First-principles data

Compound; Case; Method; Remark; Result
non-crystalline HfO2 with 6.7 surface OH groups per square nanometer; "reaction O-[C3H9Si]* + ZnEt2 → O-ZnEt* + [C3H9Si]Et (ZnEt2 = diethylzinc) at a full inhibitor layer of (dimethylamino)trimethylsilane (bound by SiMe3(NMe2) + H* → SiC3H9* + C2H7N; 2.5 per nm²), less one molecule per cell,, 1.19 nm² cell, gas at 10 Pa"; transition-state theory on HSE06-D3(BJ)//r²SCAN+rVV10; "not checked against measurements; one patch of a glass that a learned potential made; with estimated vibrations"; "log10(r_net / s⁻¹) per site at 150 °C, competing reactions neglected -13.8; log10(r_net / s⁻¹) per site at 250 °C, competing reactions neglected -11.2; log10(r_net / s⁻¹) per site at 350 °C, competing reactions neglected -9.5"
bare copper(111); reaction MoO2(acac)2 → MoO(acac)2* + O* (MoO2(acac)2 = bis(acetylacetonato)dioxomolybdenum), 1.48 nm² cell; RPBE//r²SCAN+rVV10; "r2SCAN+rVV10 missed its lab check on barriers; the path was followed in a higher electronic state"; "barrier height measured from the adsorbed state 2.05 eV; transition-state level, with the zero of energy at the separated reactants 2.88 eV"
TiN(111), with a full layer of O in the places of the next N, and H on one O in three, carrying the product of O-H* + MoCp2H2 → O-MoH(C5H5)2* + H2; H2 adsorbed, 0.93 nm² cell, gas at 10 Pa; transition-state theory on r²SCAN+rVV10; "not checked against measurements; the precursor's own reaction is doubtful; the reference surface relaxed to a lower form"; log10 θ_mol,eq (fractional, non-reactive) at 250 °C -7.8
bare ruthenium(0001); "reaction [C4H9S]* + HfCp2Me2 → Me* + [C4H9S]Hf(C5H5)2Me (HfCp2Me2 = bis(cyclopentadienyl)dimethylhafnium) at a full inhibitor layer of butanethiol (bound by BuSH → C4H9S* + ½ H2; 5.7 per nm²), less one molecule per cell,, 1.57 nm² cell"; optB88-vdW//r²SCAN+rVV10; not checked against measurements; reaction energy to the adsorbed products, relative to the separated reactants 2.41 eV
SiO2(101) (α-cristobalite, 4.9 single SiOH/nm²); methoxo(methyl)bis(methylcyclopentadienyl)hafnium adsorbed, 1.63 nm² cell; r²SCAN+rVV10; -; "adsorption-induced dipole moment per cell, positive if its positive end points away from the surface 0.38 e Å; ZPE correction to the adsorption energy 0.05 eV; harmonic ΔS of adsorption at 250 °C and 1 bar -224 J/(mol K)"
bare molybdenum(110); "reaction Mo(cht)(CO)3 → Mo(cht)(CO)2* + CO* (Mo(cht)(CO)3 = tricarbonyl(cycloheptatriene)molybdenum) at a full inhibitor layer of aniline (bound by aniline → C6H6N* + ½ H2; 2.6 per nm²), 1.54 nm² cell"; optB88-vdW//r²SCAN+rVV10; not checked against measurements; reaction energy to the adsorbed products, relative to the separated reactants -0.36 eV
bare tungsten(110); "TaCl5 adsorbed on a full inhibitor layer of butanethiol (bound by BuSH → C4H9S* + ½ H2; 6.1 per nm²), 1.48 nm² cell"; r²SCAN+rVV10; -; "closest approach of the molecule's Ta to any inhibitor H atom 2.76 Å; Ta height of the precursor above the pristine layer's top heavy atom 3.4 Å; Bader charge of the adsorbate -0.37 e"
a-Al2O3 surface covered with fluorine at 7.2 atoms/nm²; "reaction [C6H6N]H* + Ru(EtCp)2 → [C6H6N]Ru(EtCp)* + EtCpH (Ru(EtCp)2 = bis(ethylcyclopentadienyl)ruthenium) at a full inhibitor layer of aniline (bound by aniline → aniline*; 0.9 per nm²), 1.11 nm² cell"; r²SCAN+rVV10; "not checked against measurements; one patch of a glass that a learned potential made; the slab has a lower form"; reaction energy to the adsorbed products, relative to the separated reactants 0.54 eV
wurtzite CoO(0001) with 5.7 bridging OH per nm² (a model of cobalt's native oxide), carrying the product of Ru(dmbd)(CO)3 → Ru(dmbd)(CO)2* + CO; reaction Ru(dmbd)(CO)2* + H2 → Ru(dmbd)(CO)(H2)* + CO, 1.40 nm² cell; optB88-vdW//r²SCAN+rVV10; "not checked against measurements; a higher saddle may lie on the way; a lower path may exist; other bonds change too; the ligand could probably leave far faster unaided; this method nearly closes the oxide's gap"; "barrier height measured from the adsorbed state 1.18 eV; transition-state level, with the zero of energy at the separated reactants 1.07 eV"
Si(110), with one H on each top Si atom; HfCl4 adsorbed, 1.25 nm² cell, gas at 10 Pa; transition-state theory on optB88-vdW//r²SCAN+rVV10; not checked against measurements; log10 θ_mol,eq (fractional, non-reactive) at 250 °C -8.3
AlN(0001), with NH2 on three in four of the top Al atoms and NH3 on the rest, carrying the product of N-H* + Ru(dmpd)2 → N-Ru(dmpd)* + Hdmpd; reaction Ru(dmpd)* + H2 → RuH* + Hdmpd, 1.00 nm² cell; r²SCAN+rVV10; "not checked against measurements; a structure isn't fully relaxed; the polar slab has an unscreened field; the precursor's own reaction is doubtful; the reference surface relaxed to a lower form"; "reaction energy from the separated reactants to the separated products 3.13 eV; by-product desorption energy 2.71 eV"
H-terminated 4H-SiC(0001) (one H per surface Si atom); reaction Si-H* + Hf(NEtMe)4 → Si-Hf(NEtMe)3* + HNEtMe (Hf(NEtMe)4 = tetrakis(ethylmethylamido)hafnium), 1.56 nm² cell, gas at 10 Pa; transition-state theory on HSE06-D3(BJ)//r²SCAN+rVV10; "not checked against measurements; on the hexagonally stacked one of this polytype's two terraces"; "E_A (Arrhenius) for volatile product desorption at 250 °C 0.40 eV; log10 k in s⁻¹ for the product desorption step at 250 °C 12.1"